formula; symmetry; case; method; result
Ga2MgMn2O8; Imm2; -; r2SCAN+U; magnetic moment 0.00 μB/atom
CsCl-type AgF; -; (221)-oriented surface; r2SCAN; surface energy γ 0.48 J/m^2
LiPmTe2; R-3m; -; HSE06; "volumetric mass density 5.65 g cm⁻³; formation energy with respect to competing phases -8 meV atom⁻¹"
BO3PSr3; P63/mmc; -; r2SCAN+rVV10; E_form -2.61 eV/atom
Li2Mn3Si2O8; P1; -; r2SCAN+U; mean atomic volume 12.4 Å3/atom
Ag2S3SiTeZn; Cm; temperature: 300; Boltzmann equation in the hybrid HSE06; "mean phonon thermal conductivity at 300 K from Boltzmann transport with the HSE06 hybrid functional 0.99 W/m-K; smallest eigenvalue of κ_lat (HSE06, phonon BTE, T = 300 K) 0.79 W/m-K; ratio of maximum to minimum directional lattice thermal conductivity at 300 K from the Boltzmann transport equation with HSE06 1.41; mean ratio of phonon linewidth to phonon frequency at 300 K from the Boltzmann equation with HSE06 force constants 4.72 %; κC/(κP + κC) at 300 K (phonon BTE, HSE06) 11.13 %"
ordered SrSe0.75S0.25; R-3m; -; MPB, on r2SCAN with the gap of HSE06; minimum pitch between two waveguides at 1310 nm 1857 nm
Al2Co3Hf; P-3m1; -; r2SCAN; "net transport spin polarization along the majority-spin direction 0.00 %; minimum plasma frequency over all directions 2.85 eV; ωp (maximum over directions) 3.16 eV; resistivity–mean free path product 23.7 10⁻¹⁶ Ω m²; (ρλ)_min (best transport axis) 22.7 10⁻¹⁶ Ω m²; ρ × λ (worst-case axis) 26.2 10⁻¹⁶ Ω m²"